formula; symmetry; functional; result
Mo2Ti3Mn; R-3m; r²SCAN; volume 15.2 Å^3/atom
LaCuIn; P63/mmc; HSE06; bulk modulus K 57 GPa